First-principles data

In experiments on unstrained ZnS (8H, P63mc), a = 3.82, c = 24.96 Å. In experiments on unstrained ZnS (phase not stated), the density is 4.079 g/cm³ (300 K). PBEsol predicts that 8H-zinc(II) sulfide (space group P63mc, no. 186) (-1.5% isotropic strain within the (0001) plane) has a lattice constant a of 3.731 Å, a lattice constant c of 25.02 Å, a density of 4.292 g/cm³, a mean distance to the nearest neighbour of 2.302 Å, a shortest distance from S to its first shell of neighbours of 2.302 Å and a longest distance from S to its first shell of neighbours of 2.317 Å. PBE+U gives RbNa3Mn2F12 (space group P-4m2, no. 115) a lattice constant a of 5.731 Å and a lattice constant c of 8.027 Å. r2SCAN predicts that MoV3O8 (space group C2/m, no. 12) has a lattice constant a of 9.220 Å, a lattice constant b of 5.766 Å, a lattice constant c of 4.604 Å, a density of 5.112 g/cm³, a mean distance to the nearest neighbour of 1.933 Å and a β of the conventional cell of 90.74 °. PBEsol predicts that Hf2CoNiSi2 (space group R3m) has a lattice constant a of 4.053 Å, a lattice constant c of 19.80 Å, a density of 9.386 g/cm³, a mean distance to the nearest neighbour of 2.468 Å, a shortest distance from Ni to its first shell of neighbours of 2.476 Å and a longest distance from Ni to its first shell of neighbours of 2.500 Å.